Simulation summary

Task: estimate the ωB97M-V//ωB97X-D3(BJ) result for gaseous SrMe2 (name: dimethylstrontium).
Answer: contribution of strontium 5s atomic orbitals to the molecular orbital holding the excess electron in the relaxed anion 57 %, contribution of carbon 2p atomic orbitals to the molecular orbital holding the excess electron in the relaxed anion 6 %, fraction of the excess-electron orbital not spanned by the occupied free-atom shells at the anion equilibrium geometry 35 % and r.m.s. radius of the attached electron's orbital in the geometry-optimised anion 3.5 Å

Q: What does ωB97M-V//ωB97X-D3(BJ) give for gaseous SrBr2 (name: strontium dibromide)?
A: The contribution of strontium 5s atomic orbitals to the molecular orbital holding the excess electron in the relaxed anion is 69 %, the fraction of the excess-electron orbital not spanned by the occupied free-atom shells at the anion equilibrium geometry is 24 % and the r.m.s. radius of the attached electron's orbital in the geometry-optimised anion is 2.9 Å.